crystal & system & theory & remark & result \\
\hline
amorphous In-Ga-O with In:Ga = 1:5 & O atom (bonded to 1 In and 2 Ga at 1.81 to 2.14 Å), defect-free, quenched sample 3 & r²SCAN & such values missed their lab check; a learned potential made the glass & quadrupole coupling C_Q of ¹⁷O 4.86 MHz; field-gradient asymmetry η 0.30 \\
amorphous Ga-Zn oxide (Ga:Zn = 1:1) & O atom (bonded to 2 Ga and 1 Zn; 2.89 Å from the defect) at an O vacancy holding one H (charge +1; as H on metal; the missing O was bonded to 2 Ga and 1 Zn; nearest metals Ga at 1.8 Å, Zn at 2.1 Å, Ga at 2.8 Å, Zn at 2.9 Å and Ga at 3.2 Å) & LAK on r2SCAN geometries & such values missed their lab check; a learned potential made the glass & quadrupole coupling C_Q of ¹⁷O 4.75 MHz \\
non-crystalline In–Ga–Zn oxide with [In]:[Ga]:[Zn] = 10:1:1 & O atom (bonded to 3 In; 3.34 Å from the defect) at interstitial H (charge +1; as a hydroxyl; nearest metals In at 2.6 Å, Ga at 2.7 Å, In at 2.7 Å, In at 3.3 Å and In at 3.4 Å) & LAK on r2SCAN geometries & such values missed their lab check; a learned potential made the glass; includes a lasting rearrangement of the glass & quadrupole coupling C_Q of ¹⁷O 3.62 MHz \\
non-crystalline In–Ga–Zn oxide with [In]:[Ga]:[Zn] = 1:4:1 & O atom (bonded to 2 In and 2 Ga; 2.33 Å from the defect) at interstitial H (charge +1; as a hydroxyl; nearest metals Ga at 2.5 Å, Ga at 2.5 Å, Ga at 2.8 Å, Ga at 2.8 Å and In at 3.0 Å) & r²SCAN & such values missed their lab check; a learned potential made the glass & quadrupole coupling C_Q of ¹⁷O 2.54 MHz; field-gradient asymmetry η 0.87 \\